DFT results

Within r2SCAN+D3(BJ), carbon diselenide (CSe₂) (space group P4₂/mnm) (P = 1.5 GPa) is found to have a volume of 26.1 Å³/atom.
InScSe₂ (space group P4/mmm) was studied in DFT (PBEsol), where its computed band gap equals 0.00 eV.